r2SCAN gives Mg4Ra2Se3S3 [C2, monoclinic] a harmonic average of the effective mass of holes over crystal directions of 0.471 m_e, a maximum zone-centre vibrational frequency of the computational cell of 314.4 cm-1 and a formation energy referenced to the Immm phases of RaMg2S3 and RaMg2Se3 of -0.418 meV/atom. LDA gives hcp Ag [P63/mmc] (+1% biaxial strain in the (11-20) plane) a D(E) averaged from about 0.2 eV below to about 0.2 eV above EF of 0.272 states/eV per atom, a mean magnitude of the group velocity on the Fermi surface of 13.75 10⁵ m/s, an energy difference ΔE with respect to the unstrained lattice of 1.913 meV/atom and an average in-plane normal stress (+ tensile, − compressive) of 2.096 GPa. HSE06 predicts that Al2Pt2VTa [P-4m2, tetragonal] has a calculated lowest direct bandgap of 0.518 eV. HSE06 predicts that Mo2BaK2O8 [R-3m, rhombohedral] (+2% uniaxial strain along [1-100], other dimensions held) has a calculated lowest direct bandgap of 6.124 eV. r2SCAN+rVV10 gives CrB-type YGe a calculated E_gap of 0.00 eV. In experiments on it, the band gap is 0 eV (metallic, no gap). r2SCAN gives Ga3Sc4N7 [R3m, rhombohedral] an atomic volume of 10.5 Å^3/atom. MACE-MPA-0 (machine-learned potential) gives Cd2Pb3SeTe4 [R-3m, rhombohedral] a G_VRH of 15.84 GPa, a Young's modulus E in the Hill approximation of 42.25 GPa, an elastic constant C11 of 61.77 GPa, an elastic constant C12 of 34.17 GPa, an elastic constant C13 of 31.37 GPa and an elastic constant C33 of 63.78 GPa. DD-r2SCANH gives Zn2Mg2SeTe3 [Cm, monoclinic] a calculated lowest direct bandgap of 2.703 eV. PBEsol gives CsTlCu2Br4 [I222] an average ε∞ of 3.952 and a n∞ (orientational average) of 1.988. WC predicts that Li2PtCa [P4/mmm, tetragonal] has a D(E) averaged from about 0.2 eV below to about 0.2 eV above EF of 0.332 states/eV per atom. BLYP predicts that CdBa4Te5 [I4/mmm, tetragonal] (on the lattice of Ba4SrTe5) has a calculated lowest direct bandgap of 0.763 eV. PBEsol gives Al5As2Sb3 [R-3m] (-2% biaxial strain in the (11-20) plane) (remark: without LO-TO splitting) a highest optical phonon frequency at Γ of 291 cm-1. GAM gives stannite SnCdAg2Se4 (remark: without LO-TO splitting) a highest optical phonon frequency at Γ of 203 cm-1. r2SCAN+SOC gives InZnScLu [I4/mmm, tetragonal] (-3% biaxial strain in the (110) plane) a calculated E_gap of 0.00 eV. PET-OMAD-S (machine-learned potential) gives CdBe4S5 [I-4m2, tetragonal] (remark: without LO-TO splitting) a highest optical phonon frequency at Γ of 630 cm-1. PBEsol predicts that BiLi3S4 [I-42m, tetragonal] (remark: doubtful) has an electron band mass of 0.68 m_e. LDA gives Ca2S5O [C2, monoclinic] (remark: doubtful: the cell and its end members may not have kept one structure) a formation energy referenced to the Aea2 phases of CaO3 and CaS3 of 79.31 meV/atom. r2SCAN predicts that Cd3MgSe4 [P3m1, trigonal] has an atomic volume of 28.2 Å^3/atom. rSCAN gives PbGe13 [I-4m2] (remark: doubtful: it includes the strain energy of another functional's geometry) a heat of formation of 0.06 eV/atom. MACE-MPA-0 (machine-learned potential) gives PbSn2SSeTe [I4mm, tetragonal] an atomic volume of 29.6 Å^3/atom. r2SCAN gives Al2Ga2Mg [I4/mmm, tetragonal] an atomic volume of 18.6 Å^3/atom. r2SCAN predicts that SnNi3 [P6_3/mmc, hexagonal] (+2.4% uniaxial strain along [1-100]) (remark: without LO-TO splitting) has a highest optical phonon frequency at Γ of 271 cm-1. HSEsol predicts that Ta2GaC MAX phase [P63/mmc] has an atomic volume of 13.9 Å^3/atom. r2SCAN gives Y3Li2Ag [P4/mmm] a resistivity ρ at 300 K of 28.8 μΩ-cm.